a-Ga-Zn-O (cation ratio Ga:Zn = 5:1), O atom (bonded to 2 Ga and 2 Zn at 1.81 to 2.25 Å), melt-quench model no. 8, without defects by HSE06 on r2SCAN geometries (remark: such values missed their lab check; a learned potential made the glass; the sign means little, as η is near 1) → quadrupole coupling C_Q of ¹⁷O -2.89 MHz
α-cristobalite SiO2(101) with a single-silanol surface concentration of 4.9 × 10¹⁴ cm⁻², reaction O-Si(NCO)3* + NH3 → O-Si(NCO)2(NH2)* + HNCO (co-reactant's ligand exchange; following O-H* + Si(NCO)4 → O-Si(NCO)3* + HNCO; the grafted Si is bonded to one O of the surface), simulation cell of area 1.63 nm² by HSE06-D3(BJ)//r2SCAN+rVV10 (remark: the reference surface relaxed to a lower form) → calculated gap of the thin slab with its surface states (before the step) 7.57 eV, highest occupied level of the slab (before the step, relative to vacuum) -8.79 eV, lowest unoccupied level of the slab (before the step, relative to vacuum) -1.21 eV
gaseous SiCpF, name: (cyclopentadienyl)fluorosilicon by binary-encounter-Bethe (BEB) theory on G0W0 levels//ωB97X-D3(BJ) (remark: not checked against measurements) → electron energy at the peak of the ionization cross section 74 eV
amorphous In-Ga-Zn oxide (In:Ga:Zn = 2:1:3), Zn atom (bonded to 5 O at 1.95 to 2.14 Å), defect-free, quenched sample 6 by DFT-r2SCAN (remark: such values missed their lab check; a learned potential made the glass) → quadrupole coupling C_Q of ⁶⁷Zn 9.8 MHz, field-gradient asymmetry η 0.65
B2H6 on the GaN(0001) surface with 3/4 ML NH2 and 1/4 ML NH3 on the top Ga atoms, adsorbed as the whole molecule, 0.95 per square nanometre by r2SCAN+rVV10 (remark: the slab has an unscreened polarization field) → shortest nonbonded distance from adsorbate H to surface N 2.60 Å, largest change in B-H bond length on adsorption 0.010 Å
AlN [#186], scandium on the aluminum sublattice at a threading mixed dislocation with b = 1/3⟨11-23⟩, Burgers vector b = 1/3⟨11-23⟩, ξ ∥ [0001], glide plane (1-100), most stable core structure found, defect spacing of 10.0 Å along the dislocation line by HSE06 on r2SCAN geometries (remark: not checked against measurements) → most stable charge state (at the core, Fermi level at mid-gap) 0.00 e, most stable charge state (in the bulk, Fermi level at mid-gap) 0.00 e, transition level above the bulk valence band (+2/0, at the core) 1.51 eV, transition level above the bulk valence band (0/-1, at the core) 3.81 eV, transition level above the bulk valence band (-1/-2, at the core) 3.85 eV
aqueous reaction H2O + H16GeO2Si9 (SMILES [OH][Ge]1([OH])[SiH]2[SiH2][SiH]3[SiH2][SiH]([SiH2]2)[SiH2][SiH]1[SiH2]3) → H18GeO3Si9 (SMILES [OH][Ge]([OH])([OH])[SiH]1[SiH2][SiH]2[SiH2][SiH2][SiH2][SiH]([SiH2]2)[SiH2]1), 1 mol dm⁻³ in pure water, undissociated forms, no explicit solvent by ωB97M-V/C-PCM//B3LYP-D4 (remark: checked against only a few measurements) → Gibbs energy of reaction at 25 °C 2.7 kJ/mol
zincite (ZnO), N_O-Ag_Zn pair, charge +1, spin 1/2, about Cs symmetry, nucleus: Zn with 4 O at 1.92 to 2.10 Å, 2.83 Å from the atom with the most spin, mean of 2 alike by PBEsol on HSE06 geometries (remark: this charge is never the stable one; the ground state is unsure; the isotropic part lacks core polarization) → isotropic ⁶⁷Zn hyperfine coupling a 14.3 MHz, axial ⁶⁷Zn hyperfine coupling b (A∥ = a + 2b) 2.54 MHz
bare (-111) surface of monoclinic HfO2, band of the rock of CH3 bonded to N (mixed with the antisymmetric N-C stretch of CH3 bonded to N; the lower in wavenumber of 2 such; 3 modes per cell) at the reacting site after the step SiMe3(NMe2) → SiMe3* + NMe2*, simulation cell of 1.3 nm² by r2SCAN+rVV10 (remark: not checked against measurements; the product may have lower forms) → infrared intensity (per cell, field normal to the surface) 3.4 km/mol
non-crystalline In–Ga–Zn oxide with [In]:[Ga]:[Zn] = 1:1:4, Zn atom (bonded to 4 O; 3.30 Å from the defect) at an O vacancy with one H 2.9 Å away (charge -1; as H on metal; the missing O was bonded to 4 Zn; the metals nearest to the vacant site are Zn at 1.1 Å, Zn at 1.6 Å, Zn at 2.2 Å, Zn at 3.2 Å and Zn at 3.3 Å) by LAK on r2SCAN geometries (remark: such values missed their lab check; a learned potential made the glass; metals trap two of the electrons, and in HSE06 such forms are almost never as stable as charge +1; includes a lasting rearrangement of the glass) → quadrupole coupling C_Q of ⁶⁷Zn -12.4 MHz
δ-ZnCl2(100) surface, ligand transfer Cl* + Hacac → acac* + HCl, which hands acac to a top Zn atom (originally bonded to 4 Cl), cell area 1.82 nm² by HSE06-D3(BJ)//r2SCAN+rVV10 (remark: r2SCAN+rVV10 missed its lab check on barriers; a lower path may exist) → activation barrier (from the adsorbed state) 1.57 eV, transition-state energy (relative to the separated reactants) 0.86 eV, reverse barrier (from the adsorbed products) 0.27 eV
hexagonal La2O3 [#164], Va_O-Y_La pair, charge -1, spin 1/2, on the O site with 6 La at a mean 2.73 Å, about C1 symmetry, nucleus: La with 7 O at 2.36 to 2.84 Å, with the most spin by DFT-HSE06 (remark: this charge is never the stable one; the defect's images may have set the spin's place) → net spin on the atom (in its Voronoi cell) 0.081 electrons, net p spin on the atom (in its PAW sphere) 0.003 electrons, net d spin on the atom (in its PAW sphere) 0.035 electrons, net f spin on the atom (in its PAW sphere) 0.009 electrons
outward diffusion of B at the Cu(110) surface, 1.8 B atoms/nm², from its most stable site up to 2.15 Å deep to that on the surface by BEEF-vdW + harmonic transition-state theory on rescaled rev-vdW-DF2 geometries and vibrations (remark: not checked against measurements; a host atom moved far off its site; the saddle leads to a state with a displaced host atom) → log10 of the rate constant in s⁻¹ (200 °C) 10.1, log10 of the rate constant in s⁻¹ (300 °C) 10.6, log10 of the rate constant in s⁻¹ (400 °C) 10.9
(Al,Ta)-codoped HfO2 in the non-polar Pbcn phase, with Al on 6.25% and Ta on 6.25% of cation sites, lattice-matched to the polar phase's (001) plane under 0% biaxial strain, own minimum-energy orientation, cation disorder from a single Hf28Al2Ta2O64 SQS by r2SCAN+rVV10 → effective coordination number of O 2.9, mean bond length of O 2.075 Å
BN, recoil event initiated on the nitrogen sublattice, h-BN structure, bonded to 3 B, 192-atom cell, 0 K, r2SCAN+rVV10 lattice parameters, PKA direction [0.76 -1 0.24 -0.22] in four-index notation, 24° off-bond, 0.6 Å impact parameter on the B atom 1.3 Å ahead, individual trajectory, recoil energy 32.6 eV by r2SCAN molecular dynamics → time of the highest potential energy 30.8 fs, distance of the struck atom from its site (at the highest potential energy) 2.25 Å, closest B-B approach in the cell 1.69 Å, closest B-N approach in the cell 0.98 Å, closest N-N approach in the cell 1.40 Å
Ta2N [#162], Ar_i defect, other low-energy Ar position, 6 Ta + 8 N coordination, distance to nearest ideal Ta site 2.16 Å by DFT-r2SCAN (remark: not checked against measurements; the lowest interstitial has a host atom off its site, which may take a high barrier to reach) → relative energy (above r2SCAN's most stable site, which has Ar next to 6 Ta and 6 N, host Ta displaced off the lattice sites; without zero-point energy) 0.21 eV
Al4Sb3As [#215], B_Al defect, ordered compound, μi set to the pure elements by rev-vdW-DF2 with HSE06 band edges (remark: not checked against measurements) → formation energy with Fermi level in mid gap 1.84 eV, most stable charge with Fermi level in mid gap 0.00 e
cassiterite (SnO2), Zn_Sn-Nb_Sn pair, charge +1, spin 1, about C1 symmetry, nucleus: O with 2 Sn at 2.15 to 2.17 Å and 1 Zn at 2.32 Å, with the most spin by r2SCAN on HSE06 geometries → quadrupole coupling eQVzz/h of ¹⁷O -12.4 MHz, net spin on the atom (in its Voronoi cell) 0.844 electrons
zinc-blende GaAs [#216], Va_Ga-C_As pair, spin magnetic moments of 1 and 2 μB in charge states -1 and -2, respectively, metastable in charge state -1 by HISS (remark: may be a broken-symmetry spin state; the pair isn't bound at some charges; from an extrapolated curve; such values missed their lab check) → relaxation energy (charge -1, from the geometry of charge -2) 0.28 eV, Huang Rhys factor (charge -1, from the geometry of charge -2) 23
bare (100) face of TiN, C atom (bonded to 2 H and 2 C) of intact adsorbed Si(nPr)(OMe)3, coverage 0.56 × 10¹⁴ cm⁻² by r2SCAN on r2SCAN+rVV10 geometries → Bader charge of C (ground state) 0.02 e
orthorhombic GeSe, Ag_i defect by G0W0@r2SCAN + r2SCAN+rVV10 relaxation energies (remark: a lower state may be missing; less sure for a partly filled d or f shell; not converged with the cell's size; not checked against measurements) → transition level above valence band (+1/-1) 1.08 eV
low-density a-InGaZnO4 (ρ = 5.24 g/cm³), O atom (bonded to 2 Ga and 1 Zn; 2.91 Å from the defect) at an O vacancy with one H 2.5 Å away (charge -1; as H on metal; the missing O was bonded to 2 In and 2 Zn; the metals nearest to the vacant site are In at 1.7 Å, Zn at 1.8 Å, In at 2.1 Å, Zn at 2.3 Å and Ga at 3.4 Å) by DFT-r2SCAN (remark: such values missed their lab check; a learned potential made the glass; it may ionize in a larger cell; metals trap two of the electrons, and in HSE06 such forms are almost never as stable as charge +1; the sign means little, as η is near 1) → quadrupole coupling C_Q of ¹⁷O 4.79 MHz, field-gradient asymmetry η 0.91
surface reaction SiH2I2* → SiH2I* + I* over NiSi(111) (Ni/Si termination) at a Me-amd coverage of 1.9 per nm², 1.54 nm² cell, Me-amd: N,N'-dimethylacetamidinate by optB88-vdW//rev-vdW-DF2 (remark: the same calculation in rev-vdW-DF2 missed its lab check on clean surfaces' barriers; the saddle has no imaginary mode on a rigid slab; the layer rearranges into a higher form than its reference, and a lower one may exist; the search may have missed a lower arrangement of the layer; the barrier may be too low, as DFT didn't follow the whole path) → energy of the transition state relative to the gas-phase reactant -1.06 eV
Si3H8* → SiH3SiH2* + SiH3* on Si-terminated NbSi2(10-12) with 7.8 CH3 nm⁻² preadsorbed, A = 1.53 nm² by r2SCAN+rVV10//rev-vdW-DF2 (remark: not checked against measurements; the surface itself rearranges; it may split as it lands; the layer rearranges into a higher form than its reference, and a lower one may exist; may include a further rebuilding of the surface) → reaction energy (each species adsorbed separately) -0.53 eV